Computed values

Hf2Fe3Si in #194, (10-12) surface by r2SCAN+rVV10 → surface energy σ 2.9 J m⁻²
Mg2MnF6 in #136 by r2SCAN+U → theoretical density 3.46 g cm⁻³, decomposition energy (negative if stable) 7 meV atom⁻¹